Task: estimate the r2SCAN result for In<sub>2</sub>Se<sub>2</sub>S (space group P6<sub>1</sub>, #169) (temperature: 300).
Answer: max. principal κ<sub>L</sub> (300 K, BTE, r2SCAN) 1.66 W/(m K), κ<sub>L</sub> (avg., isotopically pure, 300 K, r2SCAN-BTE) 1.61 W/(m K), Γ<sub>4ph</sub>/Γ<sub>total</sub> of heat-carrying phonons at 300 K (r2SCAN, BTE) 8.6 %, phonon MFP at 50% of cumulative κ<sub>L</sub> at 300 K from the Boltzmann transport equation with r2SCAN 79.9 nm, lattice contribution to the thermal conductivity along a at 300 K (Boltzmann transport, r2SCAN functional) 1.56 W/(m K) and lattice thermal conductivity along the b axis at 300 K (BTE, r2SCAN) 1.56 W/(m K)

Q: What does r2SCAN give for LaBiO<sub>3</sub> (space group R3c, #161)?
A: The max. principal κ<sub>L</sub> (300 K, BTE, r2SCAN) is 2.70 W/(m K).

Q: What does r²SCAN+rVV10 give for Sc<sub>2</sub>GeTe<sub>4</sub> (space group R-3m, #166) (temperature: 300)?
A: The max. principal κ<sub>L</sub> (300 K, BTE, r2SCAN) is 2.56 W/(m K), the κ<sub>L</sub> (avg., isotopically pure, 300 K, r2SCAN-BTE) is 1.98 W/(m K), the Γ<sub>4ph</sub>/Γ<sub>total</sub> of heat-carrying phonons at 300 K (r2SCAN, BTE) is 15.0 %, the phonon MFP at 50% of cumulative κ<sub>L</sub> at 300 K from the Boltzmann transport equation with r2SCAN is 23.3 nm, the lattice contribution to the thermal conductivity along a at 300 K (Boltzmann transport, r2SCAN functional) is 2.56 W/(m K) and the lattice thermal conductivity along the b axis at 300 K (BTE, r2SCAN) is 2.56 W/(m K).

Task: estimate the r2SCAN result for Hf<sub>2</sub>TiO<sub>6</sub> (space group Pbcn, #60) (temperature: 300, grain: 20).
Answer: max. principal κ<sub>L</sub> (300 K, BTE, r2SCAN) 4.49 W/(m K), κ<sub>L</sub> (avg., isotopically pure, 300 K, r2SCAN-BTE) 3.89 W/(m K), Γ<sub>4ph</sub>/Γ<sub>total</sub> of heat-carrying phonons at 300 K (r2SCAN, BTE) 3.8 %, phonon MFP at 50% of cumulative κ<sub>L</sub> at 300 K from the Boltzmann transport equation with r2SCAN 21.0 nm, lattice contribution to the thermal conductivity along a at 300 K (Boltzmann transport, r2SCAN functional) 4.42 W/(m K) and lattice thermal conductivity along the b axis at 300 K (BTE, r2SCAN) 2.63 W/(m K)

Q: What does r2SCAN give for CuGaSiSe<sub>4</sub> (space group I-4, #82)?
A: The max. principal κ<sub>L</sub> (300 K, BTE, r2SCAN) is 8.93 W/(m K).

Task: estimate the r2SCAN result for LaPN2 (space group C2/c).
Answer: max. principal κ<sub>L</sub> (300 K, BTE, r2SCAN) 6.18 W/(m K)

Task: estimate the r²SCAN+rVV10 result for Al<sub>4</sub>SiC<sub>4</sub> (space group P6<sub>3</sub>mc, #186).
Answer: max. principal κ<sub>L</sub> (300 K, BTE, r2SCAN) 33.41 W/(m K)

Task: estimate the r2SCAN result for BaZnOS (space group Cmcm).
Answer: max. principal κ<sub>L</sub> (300 K, BTE, r2SCAN) 4.09 W/(m K)

Q: What does r2SCAN give for Be2GeSiAs4 (space group I-4)?
A: The max. principal κ<sub>L</sub> (300 K, BTE, r2SCAN) is 59.16 W/(m K).

Q: What does r²SCAN+rVV10 give for Ba<sub>2</sub>Cu<sub>2</sub>ThSe<sub>5</sub> (space group C2/m, #12)?
A: The max. principal κ<sub>L</sub> (300 K, BTE, r2SCAN) is 2.55 W/(m K).

Q: What does r²SCAN+rVV10 give for ilmenite-type CdTiO<sub>3</sub>?
A: The max. principal κ<sub>L</sub> (300 K, BTE, r2SCAN) is 7.16 W/(m K).

Task: estimate the r2SCAN result for MgMoN<sub>2</sub> (space group P6<sub>3</sub>/mmc, #194).
Answer: max. principal κ<sub>L</sub> (300 K, BTE, r2SCAN) 67.26 W/(m K)

Q: What does r2SCAN give for chalcopyrite BeGeP<sub>2</sub>?
A: The max. principal κ<sub>L</sub> (300 K, BTE, r2SCAN) is 69.89 W/(m K).

Q: What does r2SCAN give for Mg<sub>2</sub>ZnO<sub>3</sub> (space group P-3m1, #164)?
A: The max. principal κ<sub>L</sub> (300 K, BTE, r2SCAN) is 14.34 W/(m K).

Q: What does r2SCAN give for Lu<sub>2</sub>(CN<sub>2</sub>)<sub>3</sub> (space group R-3c, #167)?
A: The max. principal κ<sub>L</sub> (300 K, BTE, r2SCAN) is 4.74 W/(m K).

Task: estimate the r2SCAN result for GeO (space group P212121).
Answer: max. principal κ<sub>L</sub> (300 K, BTE, r2SCAN) 2.73 W/(m K)